Calculated properties

## bare W(110), C atom (bonded to 3 H and N; one of 9 alike) of intact adsorbed Ta(NMe2)5, coverage 0.88 per nm²
r2SCAN ΔSCF on r2SCAN+rVV10 geometries results
remark: not checked against measurements; partly dissociated, with a bond stretched by over 18%; at best metastable, as a reacted form is lower
C 1s XPS chemical shift vs. C bonded to 3 H and N in gas-phase Ta[N(CH3)2]5 (adsorbate-free surface work function added): -0.53 eV
initial-state part of the C 1s shift (relative to C bonded to 3 H and N in gaseous Ta(NMe2)5, after adding the adsorbate-free surface's work function): 1.88 eV
final-state (screening) part of the C 1s shift (relative to C bonded to 3 H and N in gaseous Ta(NMe2)5, after adding the adsorbate-free surface's work function): -2.41 eV